DFT results

We ran rev-vdW-DF2 on O_ad on the (10-10) face of Ru (oxygen overlayer of 10.1 atoms/nm² (7 per cell), most loosely bound atom at its most stable binding site, others left adsorbed) and found that its O vibrational frequency (lowest of three modes, frozen lattice) is 337 1/cm, its second lowest of the three O normal-mode frequencies in a rigid host is 407 1/cm and its O local vibrational mode (LVM) frequency, highest of three, host frozen is 543 1/cm.